First-principles data

Task: estimate the HISS result for an N vacancy near the interface of Si3N4 on the polar faces of Al0.25Ga0.75N (5.9 Å into the Al0.25Ga0.75N from interface 2, the N face, (000-1), of Al0.25Ga0.75N against Si3N4, at a site bonded to 2 Al + 2 Ga) (remark: one site in one model; shallow levels aren't counted).
Answer: stable charge state at the VBM of Al$_{0.25}$Ga$_{0.75}$N 1 e and stable charge q at the Al$_{0.25}$Ga$_{0.75}$N conduction-band edge Fermi level position -1 e

Q: What does HSE06 give for H interstitial near SiO$_{2}$ on both polar faces of Al$_{0.25}$Ga$_{0.75}$N (3.4 Å into the Al0.25Ga0.75N from interface 1, the metal face, (0001), of Al0.25Ga0.75N against SiO2, bonded to 1 N at charge +1, bonded to 2 Al + 1 Ga at charge -1) (remark: one site in one model; shallow levels aren't counted; its depth differs with its charge)?
A: The stable charge state at the VBM of Al$_{0.25}$Ga$_{0.75}$N is 1 e and the stable charge q at the Al$_{0.25}$Ga$_{0.75}$N conduction-band edge Fermi level position is -1 e.